Simulation summary

crystal & system & functional & remark & result \\
\hline
solution-phase reaction [Sb(OH)6]⁻ + C6H6O2 ⇌ [Sb(C6H4O2)(OH)4]⁻ + 2 H2O in water & ligand, in any protonation state: catecholate & r2SCAN-D4/SMD//B3LYP-D4 with no outer waters & not checked against measurements, and ωB97M-V/SMD's mean absolute error on binding constants is 9.3 log units & log10 of the equilibrium constant at 25 °C 7.1 \\
Ge(111) with a monolayer of H (one on each outermost Ge atom) & etch step (*Ge)GeH3 + HF(g) + H2O(g) → *GeH + GeH3F(g) + H2O(g) (HF breaking the last Ge-Ge back bond, with H2O as the proton's relay), supercell cross-section 1.25 nm² & r2SCAN+rVV10 & its k-points omit Γ, so the gap may be too wide & highest occupied level of the slab (before the step, relative to vacuum) -4.68 eV; lowest unoccupied level of the slab (before the step, relative to vacuum) -3.19 eV; highest occupied level of the slab (after the step, with any gaseous product gone, relative to vacuum) -4.69 eV; lowest unoccupied level of the slab (after the step, with any gaseous product gone, relative to vacuum) -3.20 eV \\
Si(111), with one OH on each top Si atom & ordered monolayer of the aminosilane C12H29NSi (O-H* + R-SiMe2(NMe2) → O-SiMe2R* + HNMe2, R = octyl), 2.23 molecules per square nanometre, with 2 in the computational cell & BEEF-vdW on rev-vdW-DF2 geometries & this kind of calculation missed its lab check; such changes were mostly too negative & change in work function on coating (the step in the vacuum level, with no band bending) -0.11 eV \\
amorphous As2Se3 & reaction As-Se + H2 → As-H + H-Se of one molecule with one As-Se bond, at one 2.67 Å bond picked for a low transition state, with the attacked As bonded to 3 Se, and the leaving Se to 2 As at an angle of 108° to the bond, in the product & r2SCAN+rVV10 & a learned potential made the glass & Bader charge of the attacked As 0.62 e; Bader charge of the leaving Se -0.16 e; Bader charge of the molecule's attacking H -0.25 e; Bader charge of the transferred H -0.03 e \\
non-crystalline In–Ga–Zn oxide with [In]:[Ga]:[Zn] = 10:1:1 & nearest metal to an H on metal at interstitial H (charge -1) & HSE06 ΔSCF on r2SCAN geometries & not checked against measurements; a learned potential made the glass; some sites aren't minima in HSE06; some sites include a lasting rearrangement of the glass; most sites probably have a lower form & scatter (1σ) of the core-level In 3d binding-energy shift (over 24 sites where that is In) 0.25 eV \\
gaseous Si(OMe)3(OEt) & name: ethoxytrimethoxysilane & binary-encounter-Bethe (BEB) theory on G0W0 levels//ωB97X-D3(BJ) & not checked against measurements & total electron-impact ionization cross section at 12 eV 0.344 Å²; total electron-impact ionization cross section at 15 eV 2.21 Å²; total electron-impact ionization cross section at 20 eV 7.17 Å²; total electron-impact ionization cross section at 30 eV 15.1 Å²; total electron-impact ionization cross section at 50 eV 22.2 Å²; total electron-impact ionization cross section at 70 eV 24.2 Å² \\
In-doped orthorhombic Pbcn HfO2 with 6.25% of cation sites doped and charge-compensating O vacancies on 1.56% of O sites & lattice-matched to the polar phase's (001) plane under -2% biaxial strain, own minimum-energy orientation, cation disorder from a single Hf30In2O63 SQS & r2SCAN meta-GGA & not checked against measurements & shortest edge of the pseudocubic cell 4.939 Å; middle edge of the pseudocubic cell 5.143 Å; longest edge of the pseudocubic cell 5.746 Å \\
non-crystalline In–Ga–Zn oxide with [In]:[Ga]:[Zn] = 2:1:3 & O atom (of a hydroxyl; neighbours Ga at 1.95 Å (which has 5 O), In at 2.15 Å (6 O); H at 1.011 Å; 1.01 Å from the defect) at interstitial H (charge -1; as a hydroxyl; nearest metals Ga at 2.3 Å, In at 2.7 Å, Zn at 2.7 Å, In at 2.9 Å and In at 3.0 Å) & LAK ΔSCF on r2SCAN geometries & a learned potential made the glass; the structure isn't a minimum in HSE06; it may ionize in a larger cell; metals trap two of the electrons, and in HSE06 such forms are almost never as stable as charge +1; without the cell's charged background, about 0.2 eV higher per unit of positive charge & core-level O 1s binding-energy shift (relative to its element's mean in the defect-free film) 1.33 eV \\